First-principles data

| formula | space group | system | method | remark | result |
|---|---|---|---|---|---|
| Mo(N(CH3)2)4 adsorbed on Si-terminated tetragonal MoSi2(112) precovered with 6.1 Cl per nm² | - | supercell area of 1.65 nm² | optB88-vdW//rev-vdW-DF2 | the same calculation in rev-vdW-DF2 missed its lab check on clean surfaces; the surface itself rearranges; includes a transfer of charge that depends on the cell, and is probably overstated; an adsorbed state may be short-lived; the search may have missed a lower arrangement of the layer; may include a further rebuilding of the surface; the clean surface was searched harder than the layer; it binds differently on the clean surface | coverage-induced change in adsorption energy from the clean surface (positive if weaker) 1.09 eV |
| amorphous-phase InGaZnO4 | - | O atom (of those within 4 Å) whose 1s level changes most at an O vacancy holding one H (charge -1; with two electrons trapped on metals) | LAK ΔSCF on r2SCAN geometries | not checked against measurements; a learned potential made the glass; most sites may ionize in a larger cell; some sites aren't minima in HSE06; some sites include a lasting rearrangement of the glass; most sites are probably less stable than at charge +1 | site-to-site variation (1σ) in the O 1s core-level shift across 66 sites 0.48 eV |
| α-cristobalite SiO2 (101) with a trimethylsiloxy grafting density of 2.4 nm⁻² and a surface OH density of 2.4 nm⁻² | - | C atom (in a molecule with no bond to the surface; bonded to O and 2 C; one of 2 alike) of intact adsorbed 2,2,6,6-tetramethyl-3,5-heptanedione (enol), θ = 0.61 nm⁻² | PBEsol ΔSCF on r2SCAN+rVV10 geometries | its lab check passed, but had no case like this; one of several forms of this termination | BE(C 1s) relative to E_vac of the surface prior to adsorption (single-line experimental calibration) 292.14 eV |
| TiRu | Pm-3m | O diffusing interstitially | r2SCAN+rVV10 + harmonic transition-state theory on rescaled r2SCAN geometries and vibrations | not checked against measurements | log₁₀ D (D in m²/s) at 100 °C -31.9; log₁₀ D (D in m²/s) at 400 °C -20.5; log₁₀ D (D in m²/s) at 800 °C -15.2; activation energy for diffusion from the Arrhenius slope at 400 °C 1.90 eV; log10 D0 (D0 in m²/s, T = 400 °C) -6.3 |
| loss of one H atom from adsorbed (CH3)3CNH2 to the Rh(111) surface, leaving CH3C(CH2)(CH3)NH2* and H*, at a chlorine precoverage of 6.0 atoms per nm² | - | supercell area of 1.01 nm² | RPBE//rev-vdW-DF2 | the barrier may be too high, as the path starts above the reactants' lowest state | energy barrier for the surface reaction from the adsorbed initial state 1.20 eV; transition-state energy relative to that on the clean surface, both referenced to the gas phase 0.67 eV |
| Fe_5 on bare Si(100)-p(2×2) featuring buckled surface dimers, no passivation | - | lowest total energy among the structures sampled, no cluster-surface reaction | rev-vdW-DF2 | the same calculation in r2SCAN+rVV10 missed its lab check; an atom lies within the surface; includes the cost of raising sunken adatoms to the surface; the intact adatom is only metastable; rests on an intact structure that is metastable against reacting with the surface; the flat form isn't level | cluster binding energy per atom vs. separated adatoms on the surface (positive = bound) 0.35 eV |
| BAs (boron arsenide) | F-43m | under equibiaxial tensile strain in the (100) plane, relaxed along the normal | DFT (r2SCAN) | - | relative volume change at 0.8% biaxial strain 1.2 %; relative volume change at 2% biaxial strain 3.1 %; relative volume change at 4% biaxial strain 6.2 %; relative volume change at 6% biaxial strain 9.2 %; relative volume change at 8% biaxial strain 12.3 %; relative volume change at 10% biaxial strain 15.2 % |
| B-niobium pentoxide | - | K interstitial | DFT (r2SCAN) | this charge state isn't settled | shortest K–O bond length, q = 0 2.23 Å |
| the reaction CF4* → CF3* + F* on W(110) | - | - | harmonic transition-state theory on rev-vdW-DF2 | this method missed its lab check on barriers | log10 kf(200 °C) in s⁻¹ 0.9; log10 kf(300 °C) in s⁻¹ 3.0; log10 kf(400 °C) in s⁻¹ 4.5; log10 of the reverse reaction rate per site in s⁻¹ at unit coverages and 300 °C -11.5; log10 of the reactive sticking coefficient at 300 °C -10.6 |
| elementary step C2* → 2C* on CoAl(110) terminated by both Al and Co | - | - | harmonic transition-state theory on RPBE//rev-vdW-DF2 | the saddle has no imaginary mode on a rigid slab; the surface itself rearranges | log10 of the reverse reaction rate per site in s⁻¹ at unit coverages and 300 °C -1.7 |
| gas-phase protolysis Pt(CH3)CpF2 + HF → PtCpF3 + CH4 | - | - | ωB97X-D3(BJ) | - | activation entropy at 298 K and 1 bar relative to the separated reactants on the singlet surface -136.6 J/(mol K); ZPE correction to the singlet barrier height measured from the isolated reactants 2.0 kJ mol⁻¹ |
| the reaction Ir(C2H4)2(acac)* → Ir(C2H4)2* + acac* on Ir(100) | - | acac: acetylacetonate | r2SCAN+rVV10//rev-vdW-DF2 | the same calculation in rev-vdW-DF2 missed its lab check; it probably has a faster way to split; DFT didn't follow the whole path | energy barrier for the surface reaction from the adsorbed initial state 0.29 eV; transition-state level on the energy profile, with the gas-phase reactant as zero -4.00 eV |
| wurtzite GaN | P63mc | S on N's site next to a vacancy of N, charge +1, spin 1/2, about C1 symmetry, nucleus: Ga with 3 N at 1.95 to 1.96 Å and 1 Ga at 2.62 Å, 3.27 Å from the atom with the most spin | PBEsol on HSE06 geometries | the isotropic part lacks core polarization | Fermi contact term for ⁶⁹Ga 399 MHz; Ga-69 dipolar hyperfine constant A_dip (A∥ = A_iso + 2A_dip) 23.7 MHz |
| one manganese atom on an unsupported 1T-phase SnS2 monolayer with one sulfur vacancy on the upper side | - | - | RPBE on r2SCAN+rVV10 geometries | not checked against measurements; may not be converged; assumes that the spin changes freely; a lower state that displaces an atom of the sheet isn't counted | through-sheet diffusion barrier from the deepest site 1.65 eV |
| hydroxylated m-HfO2(-111) (2.3 terminal OH and 2.3 μ-OH per nm²) | - | loss peak (mostly the O-H stretch of OH bonded to Hf) in the infrared difference spectrum (after less before, reacting groups only, field normal to the surface, 20 cm-1 line width) of the step O-H* + TiCl4 → O-TiCl3* + HCl, 1.3 nm² surface cell | r2SCAN+rVV10 | such values missed their lab check in r2SCAN+rVV10; the product may have lower forms | wave number (harmonic) 3809 cm⁻¹ |
| 4H-silicon carbide | - | Si-site Sc next to Si-site Ti, 4H polytype, charge 0, spin 1/2, on the quasi-cubic site of Si and the quasi-cubic site of Si, about C1 symmetry, nucleus: Si with 4 C at 1.86 to 1.88 Å, 1.86 Å from the atom with the most spin, mean of 2 alike | DD-PBE0 on HSE06 geometries | the isotropic part lacks core polarization | isotropic HFCC of ²⁹Si 25.0 MHz; ²⁹Si dipolar hyperfine coupling T (A∥ = a_iso + 2T) 0.48 MHz |
| V_O + F near the interface of m-HfO2(001) on amorphous SiO2 | - | d = 5.9 Å from interface 1 into m-HfO2 | DFT (r2SCAN) | one site in one model; not checked against measurements | E_bind of F (isolated-atom reference, positive = stable against loss of the atom), same charge +1 with and without the atom 7.30 eV; E_bind of F (isolated-atom reference, positive = stable against loss of the atom), same charge 0 with and without the atom 6.04 eV; E_bind of F (isolated-atom reference, positive = stable against loss of the atom), same charge -1 with and without the atom 5.89 eV; binding energy (positive if bound) relative to a free F atom (Fermi level at the VBM of monoclinic HfO2) 4.50 eV; binding energy (positive if bound) relative to a free F atom (Fermi level at mid-gap of monoclinic HfO2) 6.79 eV; binding energy (positive if bound) relative to a free F atom (Fermi level at the CBM of monoclinic HfO2) 6.03 eV |
| reaction Ni(Me-amd)* → Ni* + Me-amd* on Al-terminated Ni2Al3(10-11) | - | Me-amd: N,N'-dimethylacetamidinate | harmonic transition-state theory on RPBE//rev-vdW-DF2 | - | log10 kf(200 °C) in s⁻¹ 7.0; log10 kf(300 °C) in s⁻¹ 7.9; log10 kf(400 °C) in s⁻¹ 8.6; log10 of the reverse reaction rate per site in s⁻¹ at unit coverages and 300 °C 4.3 |
| non-crystalline SiOCN with 11 atom % H (represented by Si40O40N18C10H14) | - | reaction Si-N + CH3OH → Si-OCH3 + H-N of one molecule with one Si-N bond, mean value for 3 representative bonds | PBE0-D3(BJ) on r2SCAN+rVV10 geometries | barely checked against measurements; the glass is a bond-switching model; probably about 0.2 eV too low, to judge by coupled cluster on molecules; at some sites the attacked bond doesn't fully break; at some sites a higher saddle may lie on the way | energy of the activated complex relative to the free gas and the bare glass 2.08 eV; transition-state energy above the molecule's lowest state beside the bond 2.44 eV |
| Ge(111) surface with each topmost Ge atom bonded to one H atom | - | etch step (*Ge)GeH3 → *GeH + GeH2(g) (GeH2 leaving), cell area 1.25 nm² | r2SCAN+rVV10 | - | r(Ge–H) (newly formed bond, product) 1.54 Å |
| In-Ga-Zn oxide (amorphous, 2:3:1 metal atomic ratio) | - | O atom (bonded to 1 In and 2 Ga; 3.50 Å from the defect) at an O vacancy holding one H (charge +1; as H on metal; the missing O was bonded to 2 Ga and 1 Zn; nearest metals Ga at 1.7 Å, Ga at 1.7 Å, Zn at 2.6 Å, Ga at 3.5 Å and Zn at 3.5 Å) | LAK on r2SCAN geometries | such values missed their lab check; a learned potential made the glass; includes a lasting rearrangement of the glass | ¹⁷O quadrupole coupling constant (C_Q) -3.49 MHz |
| gas-phase reaction Ru(C2Me2)(CO)4 → Ru(CO)4 + butyne | - | C2Me2: 2-butyne, butyne: 2-butyne | a collision-limit estimate on r2SCAN-D4//PBE0-D3(BJ) | not checked against measurements | common logarithm of an upper bound on the high-pressure-limit rate constant in s⁻¹ at 200 °C 7.1; common logarithm of an upper bound on the high-pressure-limit rate constant in s⁻¹ at 300 °C 9.2; common logarithm of an upper bound on the high-pressure-limit rate constant in s⁻¹ at 400 °C 10.6 |
| In-Ga-Zn oxide (amorphous, 2:1:2 metal atomic ratio) | - | In atom (bonded to 5 O at 2.06 to 2.39 Å), quenched, defect-free, sample ID 5 | DFT (r2SCAN) | such values missed their lab check, which had only other elements; a learned potential made the glass; the sign means little, as η is near 1 | ¹¹⁵In C_Q -309 MHz; electric field gradient asymmetry parameter 0.91 |
| reactant complex of the gas-phase reaction Ti(N(CH3)2)4 + cyclo[NHSiH2NHSiH2] → Ti(NHSiH2NHSiH2N(CH3)2)(N(CH3)2)3 | - | singlet; second reactant: a molecular model of a silazane ring of two Si; surface modeled: silicon nitride | ωB97X-D3(BJ) | a structure keeps a stray imaginary mode | relative entropy at 298 K and 1 bar (vs. separated reactants) -223.4 J/(mol K) |